First-principles data

According to r2SCAN+U, the (100) surface of LuVO3 [Pnma] (on: cation) (remark: with the H2O and NH3 split) has a ΔΔE_ads(H2O − NH3) at a metal/metalloid ion site of -0.45 eV.
According to r2SCAN+rVV10, Mg5Te4S [I-4m2] has a mean atomic volume of 30.8 Å³/atom.
According to r2SCAN, ordered Mg0.5Hg0.5Te(10-14) surface [R3m, rhombohedral] has a surface energy σ of 0.31 J/m².
At the r2SCAN level, Zr6Mn7 [C2/m] shows a mean atomic volume of 18.0 Å³/atom.